DFT results

Formula  Symmetry  Method  Remark  Formation enthalpy [eV per atom]  experimental value
GaBNAs  P-6m2  PET-OMAD-S+D3(BJ) (machine-learned potential)  doubtful: it relaxed to a cell whose proportions differ from the given one's by over 8%  0.18  -
NaNO2  Amm2  RPA@r2SCAN  -  -0.87  NaNO2 (rhombic, Imm2): formation enthalpy -0.93 eV/atom (298 K)